According to r²SCAN+rVV10 on r²SCAN geometries, (111) cleavage through a layer of substitutional Rh on Al sites in Al in Fm$\bar{3}$m (Γ_Rh = 3.63 nm⁻² (1 per 4 primitive 2D cells), cell charge q = 0, cleaved between atomic planes spaced by 2.30 Å) (remark: the same calculation in r2SCAN missed its lab check) has a relaxed ΔW$_{sep}$ per Rh atom (bulk-to-surface E$_{seg}$, negative if embrittling) of 0.14 eV and a change in relaxed work of separation ΔW$_{sep}$/W$_{sep}$,0 relative to the pure crystal of 3.6 %.